AlOI (Pca21), gap: G0W0, wavelength: 230, thickness: 500 / r2SCAN+rVV10 with independent particles and G0W0's gap / independent-particle electronic dielectric constant 3.35